Computed values

Ba2Pd4SnSb3 in P-4m2, neutral Sb vacancy (5-fold site), 30-atom cell / hybrid DFT (HSE06) / density of states within about 0.4 eV of the Fermi energy: 0.385 states/eV per atom
HfNi6Ge6 in P6/mmm / DFT-PBEsol / density of states within about 0.4 eV of the Fermi energy: 0.581 states/eV per atom / Voigt–Reuss–Hill shear modulus: 71.92 GPa / VRH Young's modulus: 189.3 GPa / C11: 247.2 GPa / C12: 123.2 GPa / C13: 110.6 GPa